Within r2SCAN, LaCu4Ga8 (I4/mmm) is found to have a La 5d partial density of states at the Fermi level per eV per La atom of 0.46, a La 4f partial density of states at the Fermi level per eV per La atom of 0.17, a Cu 3d partial density of states at the Fermi level per eV per Cu atom of 0.10, a Ga 4s partial density of states at the Fermi level per eV per Ga atom of 0.11 and a Ga 4p partial density of states at the Fermi level per eV per Ga atom of 0.21.

Within r2SCAN, CoRhIr (P3m1) is found to have a Co 3d partial density of states at the Fermi level per eV per Co atom of 1.30, a Rh 4d partial density of states at the Fermi level per eV per Rh atom of 1.04 and an Ir 5d partial density of states at the Fermi level per eV per Ir atom of 1.04.

Within r2SCAN, CaLa$_{6}$Rh$_{4}$ (P1, #1) is found to have a Ca 3d partial density of states at the Fermi level per eV per Ca atom of 0.32, a La 5d partial density of states at the Fermi level per eV per La atom of 0.75, a La 4f partial density of states at the Fermi level per eV per La atom of 0.069 and a Rh 4d partial density of states at the Fermi level per eV per Rh atom of 0.18.

CeIn$_{4}$Pd$_{2}$ (Pnma, #62) was studied in r2SCAN, where its Ce 5d partial density of states at the Fermi level per eV per Ce atom equals 0.50, its Ce 4f partial density of states at the Fermi level per eV per Ce atom equals 0.45, its Pd 4d partial density of states at the Fermi level per eV per Pd atom equals 0.15, its In 5s partial density of states at the Fermi level per eV per In atom equals 0.053 and its In 5p partial density of states at the Fermi level per eV per In atom equals 0.27.

Within r2SCAN, AuS$_{8}$Ti$_{4}$ (F$\bar{4}$3m, #216) is found to have an Au 5d partial density of states at the Fermi level per eV per Au atom of 0.063, a Ti 3d partial density of states at the Fermi level per eV per Ti atom of 1.33 and a S 3p partial density of states at the Fermi level per eV per S atom of 0.098.

Ni$_{4}$Pt$_{3}$V$_{2}$ (P$\bar{1}$, #2) was studied in r2SCAN, where its V 3d partial density of states at the Fermi level per eV per V atom equals 1.28, its Ni 3d partial density of states at the Fermi level per eV per Ni atom equals 1.05 and its Pt 5d partial density of states at the Fermi level per eV per Pt atom equals 0.51.

Cu$_{2}$MnPt$_{9}$ (P4/mmm, #123) was studied in r2SCAN, where its Mn 3d partial density of states at the Fermi level per eV per Mn atom equals 0.23, its Pt 5d partial density of states at the Fermi level per eV per Pt atom equals 0.83 and its Cu 3d partial density of states at the Fermi level per eV per Cu atom equals 0.29.

BaMg3Si2 (C2/m) was studied in r2SCAN, where its Ba 5d partial density of states at the Fermi level per eV per Ba atom equals 0.32 and its Si 3p partial density of states at the Fermi level per eV per Si atom equals 0.65.

Mo$_{12}$NiSi$_{3}$ (Pmmm, #47) was studied in r2SCAN, where its Mo 4d partial density of states at the Fermi level per eV per Mo atom equals 0.47, its Ni 3d partial density of states at the Fermi level per eV per Ni atom equals 0.78 and its Si 3p partial density of states at the Fermi level per eV per Si atom equals 0.11.

Cu$_{5}$Sb$_{2}$ (Ibam, #72) was studied in r2SCAN, where its Cu 3d partial density of states at the Fermi level per eV per Cu atom equals 0.098, its Sb 5s partial density of states at the Fermi level per eV per Sb atom equals 0.065 and its Sb 5p partial density of states at the Fermi level per eV per Sb atom equals 0.49.

AuB$_{5}$Pt$_{8}$ (C2/m, #12) was studied in r2SCAN, where its Pt 5d partial density of states at the Fermi level per eV per Pt atom equals 0.15, its Au 5d partial density of states at the Fermi level per eV per Au atom equals 0.055 and its B 2p partial density of states at the Fermi level per eV per B atom equals 0.14.

Within r2SCAN, CoFe$_{2}$Rh$_{8}$ (C2/m, #12) is found to have a Fe 3d partial density of states at the Fermi level per eV per Fe atom of 0.63, a Co 3d partial density of states at the Fermi level per eV per Co atom of 1.09 and a Rh 4d partial density of states at the Fermi level per eV per Rh atom of 0.96.

Within r2SCAN, MnSiTi (P$\bar{6}$2m, #189) is found to have a Ti 3d partial density of states at the Fermi level per eV per Ti atom of 0.63, a Mn 3d partial density of states at the Fermi level per eV per Mn atom of 0.42 and a Si 3p partial density of states at the Fermi level per eV per Si atom of 0.19.

Within r2SCAN, CuHf$_{6}$Sn$_{2}$ (P$\bar{6}$2m, #189) is found to have a Hf 5d partial density of states at the Fermi level per eV per Hf atom of 0.88, a Cu 3d partial density of states at the Fermi level per eV per Cu atom of 0.16, a Sn 5s partial density of states at the Fermi level per eV per Sn atom of 0.007 and a Sn 5p partial density of states at the Fermi level per eV per Sn atom of 0.17.

Within r2SCAN, CoMn$_{2}$Rh (Imm2, #44) is found to have a Mn 3d partial density of states at the Fermi level per eV per Mn atom of 0.27, a Co 3d partial density of states at the Fermi level per eV per Co atom of 0.59 and a Rh 4d partial density of states at the Fermi level per eV per Rh atom of 0.65.

La7Fe2Bi3 (Cmmm) was studied in r²SCAN+rVV10, where its La 5d partial density of states at the Fermi level per eV per La atom equals 0.53, its La 4f partial density of states at the Fermi level per eV per La atom equals 0.071, its Fe 3d partial density of states at the Fermi level per eV per Fe atom equals 0.40, its Bi 6s partial density of states at the Fermi level per eV per Bi atom equals 0.008 and its Bi 6p partial density of states at the Fermi level per eV per Bi atom equals 0.082.